Calculated properties

| Crystal | Space group | Method | Result |
|---|---|---|---|
| Ba2GdFeO6 | Fm-3m | r2SCAN+U | mean Bader effective charge Q<sub>B</sub> of Ba 1.58 e; mean Bader effective charge Q<sub>B</sub> of Gd 2.08 e; mean Bader effective charge Q<sub>B</sub> of Fe 2.02 e; mean Bader effective charge Q<sub>B</sub> of O -1.21 e |
| C<sub>8</sub>H<sub>8</sub>CuN<sub>10</sub>O<sub>4</sub> | No. 14 | r2SCAN+rVV10 | mean Bader effective charge Q<sub>B</sub> of Cu 1.24 e; mean Bader effective charge Q<sub>B</sub> of C 0.91 e; mean Bader effective charge Q<sub>B</sub> of O -0.52 e; mean Bader effective charge Q<sub>B</sub> of N -0.83 e; mean Bader effective charge Q<sub>B</sub> of H 0.23 e |
| double perovskite LiSr2ReO6 | Fm-3m | DFT (r2SCAN) | mean Bader effective charge Q<sub>B</sub> of Li 0.91 e; mean Bader effective charge Q<sub>B</sub> of Sr 1.66 e; mean Bader effective charge Q<sub>B</sub> of Re 3.09 e; mean Bader effective charge Q<sub>B</sub> of O -1.22 e |
| TiV2Fe | Immm | DFT (r2SCAN) | mean Bader effective charge Q<sub>B</sub> of Ti 1.14 e; mean Bader effective charge Q<sub>B</sub> of V 0.18 e; mean Bader effective charge Q<sub>B</sub> of Fe -1.49 e |
| HgSc2Se4 | Fd-3m | r2SCAN+rVV10 | mean Bader effective charge Q<sub>B</sub> of Hg 0.51 e; mean Bader effective charge Q<sub>B</sub> of Sc 1.82 e; mean Bader effective charge Q<sub>B</sub> of Se -1.03 e |
| C<sub>10</sub>H<sub>8</sub>BrNO<sub>2</sub> | No. 2 | r2SCAN+rVV10 | mean Bader effective charge Q<sub>B</sub> of C 0.24 e; mean Bader effective charge Q<sub>B</sub> of H 0.20 e; mean Bader effective charge Q<sub>B</sub> of O -1.25 e; mean Bader effective charge Q<sub>B</sub> of N -1.34 e; mean Bader effective charge Q<sub>B</sub> of Br -0.13 e |
| molybdenum iron nickel nitride Mo<sub>6</sub>Fe<sub>3</sub>NiN<sub>2</sub> | No. 4 | DFT (r2SCAN) | mean Bader effective charge Q<sub>B</sub> of Mo 0.64 e; mean Bader effective charge Q<sub>B</sub> of Fe -0.07 e; mean Bader effective charge Q<sub>B</sub> of Ni -0.56 e; mean Bader effective charge Q<sub>B</sub> of N -1.55 e |
| Rb3DyHo2O6 | C2/m | DFT (r2SCAN) | mean Bader effective charge Q<sub>B</sub> of Rb 0.81 e; mean Bader effective charge Q<sub>B</sub> of Dy 2.12 e; mean Bader effective charge Q<sub>B</sub> of Ho 2.12 e; mean Bader effective charge Q<sub>B</sub> of O -1.46 e |
| intermetallic Mn<sub>5</sub>Pt<sub>6</sub>Cu | No. 71 | DFT (r2SCAN) | mean Bader effective charge Q<sub>B</sub> of Mn 0.97 e; mean Bader effective charge Q<sub>B</sub> of Pt -0.86 e; mean Bader effective charge Q<sub>B</sub> of Cu 0.27 e |
| intermetallic Mn<sub>3</sub>Fe | No. 63 | DFT (r2SCAN) | mean Bader effective charge Q<sub>B</sub> of Mn 0.11 e; mean Bader effective charge Q<sub>B</sub> of Fe -0.34 e |
| HgBHS | No. 160 | r2SCAN+rVV10 | mean Bader effective charge Q<sub>B</sub> of Hg 0.01 e; mean Bader effective charge Q<sub>B</sub> of B 1.73 e; mean Bader effective charge Q<sub>B</sub> of H -0.60 e; mean Bader effective charge Q<sub>B</sub> of S -1.14 e |
| intermetallic LaPdIn | No. 189 | DFT (r2SCAN) | mean Bader effective charge Q<sub>B</sub> of La 1.44 e; mean Bader effective charge Q<sub>B</sub> of Pd -1.23 e; mean Bader effective charge Q<sub>B</sub> of In -0.20 e |
| Sm<sub>3</sub>CuSiS<sub>7</sub> | No. 173 | DFT (r2SCAN) | mean Bader effective charge Q<sub>B</sub> of Sm 1.97 e; mean Bader effective charge Q<sub>B</sub> of Cu 0.39 e; mean Bader effective charge Q<sub>B</sub> of Si 2.72 e; mean Bader effective charge Q<sub>B</sub> of S -1.29 e |
| rhodium bismuth antimonide Rh<sub>2</sub>BiSb | No. 14 | DFT (r2SCAN) | mean Bader effective charge Q<sub>B</sub> of Rh -0.48 e; mean Bader effective charge Q<sub>B</sub> of Bi 0.46 e; mean Bader effective charge Q<sub>B</sub> of Sb 0.50 e |
| Sr5CaBi4 | C2/m | r2SCAN+rVV10 | mean Bader effective charge Q<sub>B</sub> of Sr 1.35 e; mean Bader effective charge Q<sub>B</sub> of Ca 1.37 e; mean Bader effective charge Q<sub>B</sub> of Bi -2.03 e |
| Ba<sub>2</sub>MnS<sub>3</sub>F<sub>2</sub> | No. 62 | DFT (r2SCAN) | mean Bader effective charge Q<sub>B</sub> of Ba 1.62 e; mean Bader effective charge Q<sub>B</sub> of Mn 1.25 e; mean Bader effective charge Q<sub>B</sub> of S -0.93 e; mean Bader effective charge Q<sub>B</sub> of F -0.85 e |
| Mg<sub>7</sub>FeSi<sub>4</sub>O<sub>16</sub> | No. 2 | r2SCAN+U | mean Bader effective charge Q<sub>B</sub> of Mg 1.77 e; mean Bader effective charge Q<sub>B</sub> of Fe 1.46 e; mean Bader effective charge Q<sub>B</sub> of Si 3.30 e; mean Bader effective charge Q<sub>B</sub> of O -1.69 e |
| Sc<sub>2</sub>SiAs | No. 63 | DFT (r2SCAN) | mean Bader effective charge Q<sub>B</sub> of Sc 1.57 e; mean Bader effective charge Q<sub>B</sub> of Si -1.38 e; mean Bader effective charge Q<sub>B</sub> of As -1.77 e |
| Hg | No. 191 | DFT (r2SCAN) | mean Bader effective charge Q<sub>B</sub> of Hg 0.00 e |
| Sr2Zn3Ge | Fmmm | DFT (r2SCAN) | mean Bader effective charge Q<sub>B</sub> of Sr 1.37 e; mean Bader effective charge Q<sub>B</sub> of Zn -0.50 e; mean Bader effective charge Q<sub>B</sub> of Ge -1.24 e |
| RbTlNiCl6 | P312 | r2SCAN+U+rVV10 | mean Bader effective charge Q<sub>B</sub> of Rb 0.89 e; mean Bader effective charge Q<sub>B</sub> of Tl 1.40 e; mean Bader effective charge Q<sub>B</sub> of Ni 1.19 e; mean Bader effective charge Q<sub>B</sub> of Cl -0.58 e |
| GdNiZn | P-62m | DFT (r2SCAN) | mean Bader effective charge Q<sub>B</sub> of Gd 1.37 e; mean Bader effective charge Q<sub>B</sub> of Ni -1.03 e; mean Bader effective charge Q<sub>B</sub> of Zn -0.34 e |
| intermetallic PdAgAuIn | No. 216 | DFT (r2SCAN) | mean Bader effective charge Q<sub>B</sub> of Pd -0.35 e; mean Bader effective charge Q<sub>B</sub> of Ag 0.11 e; mean Bader effective charge Q<sub>B</sub> of Au -0.55 e; mean Bader effective charge Q<sub>B</sub> of In 0.79 e |
| C<sub>6</sub>H<sub>16</sub>GeI<sub>2</sub>P<sub>2</sub> | No. 2 | r2SCAN+rVV10 | mean Bader effective charge Q<sub>B</sub> of Ge 0.62 e; mean Bader effective charge Q<sub>B</sub> of C -0.69 e; mean Bader effective charge Q<sub>B</sub> of P 1.76 e; mean Bader effective charge Q<sub>B</sub> of H 0.07 e; mean Bader effective charge Q<sub>B</sub> of I -0.58 e |
| gold silicide Au<sub>3</sub>Si | No. 59 | DFT (r2SCAN) | mean Bader effective charge Q<sub>B</sub> of Au -0.30 e; mean Bader effective charge Q<sub>B</sub> of Si 0.89 e |
| chromium iron boride CrFe<sub>2</sub>B<sub>4</sub> | No. 71 | DFT (r2SCAN) | mean Bader effective charge Q<sub>B</sub> of Cr 1.12 e; mean Bader effective charge Q<sub>B</sub> of Fe 0.49 e; mean Bader effective charge Q<sub>B</sub> of B -0.52 e |
| barium nickel nitride BaNi<sub>2</sub>N<sub>4</sub> | No. 65 | DFT (r2SCAN) | mean Bader effective charge Q<sub>B</sub> of Ba 1.49 e; mean Bader effective charge Q<sub>B</sub> of Ni 0.34 e; mean Bader effective charge Q<sub>B</sub> of N -0.54 e |
| intermetallic Ta<sub>4</sub>RhIr<sub>3</sub> | No. 47 | DFT (r2SCAN) | mean Bader effective charge Q<sub>B</sub> of Ta 1.26 e; mean Bader effective charge Q<sub>B</sub> of Rh -0.93 e; mean Bader effective charge Q<sub>B</sub> of Ir -1.37 e |
| Sc6Mg2CS | Fm-3m | DFT (r2SCAN) | mean Bader effective charge Q<sub>B</sub> of Sc 1.17 e; mean Bader effective charge Q<sub>B</sub> of Mg -1.11 e; mean Bader effective charge Q<sub>B</sub> of C -2.82 e; mean Bader effective charge Q<sub>B</sub> of S -1.99 e |
| La3YP4 | P2/c | r2SCAN+rVV10 | mean Bader effective charge Q<sub>B</sub> of La 1.71 e; mean Bader effective charge Q<sub>B</sub> of Y 1.88 e; mean Bader effective charge Q<sub>B</sub> of P -1.75 e |
| yttrium magnesium scandium selenide Y<sub>3</sub>MgSc<sub>3</sub>Se<sub>8</sub> | No. 166 | DFT (r2SCAN) | mean Bader effective charge Q<sub>B</sub> of Y 1.80 e; mean Bader effective charge Q<sub>B</sub> of Mg 1.69 e; mean Bader effective charge Q<sub>B</sub> of Sc 1.65 e; mean Bader effective charge Q<sub>B</sub> of Se -1.50 e |
| NiPd2 | I4/mmm | DFT (r2SCAN) | mean Bader effective charge Q<sub>B</sub> of Ni 0.34 e; mean Bader effective charge Q<sub>B</sub> of Pd -0.17 e |